A surface Si atom (bonded to 4 Si, and to Ru of the adsorbate; 4.2 Å below the adsorbate-free surface's top heavy atom) beside reacted RuO4 (split into Ru (on Si) and 4 × O (on Si)) on Si(100)-(2×1) with two Cl atoms per dimer, one at each end (coverage 0.85 per nm²) was studied in HSE06 ΔSCF on r2SCAN+rVV10 geometries (remark: its lab check passed, but had no case like this; other products may be lower), where its binding energy E_b of the silicon 2p3/2 level with respect to the vacuum level of the surface without adsorbates (calibrated to one measured line) equals 105.03 eV and its E_B(Si 2p3/2) − E_B(substrate Si 2p3/2) equals -0.04 eV.
A surface Si atom (bonded to 3 O, and to N of the adsorbate; 1.5 Å below the adsorbate-free surface's top heavy atom) beside reacted Zr(NEtMe)4 (split into C9H24N3Zr (on O and Si) and C3H8N (on Si)) on dried amorphous SiO2 surface with strained, exposed Si and a free OH density of 1.4 nm⁻² (coverage 0.69 per nm²) was studied in r2SCAN ΔSCF on r2SCAN+rVV10 geometries (remark: its lab check passed, but had no case like this; one small patch, and a learned potential made the glass; the surface is metastable, as it has a lower form; other products may be lower), where its binding energy E_b of the silicon 2p3/2 level with respect to the vacuum level of the surface without adsorbates (calibrated to one measured line) equals 108.78 eV, its E_B(Si 2p3/2) − E_B(substrate Si 2p3/2) equals -0.03 eV, its Si 2p3/2 core-level shift excluding final-state screening, relative to the same line of the substrate equals 0.36 eV and its final-state contribution to the Si 2p3/2 core-level shift relative to the substrate peak equals -0.39 eV.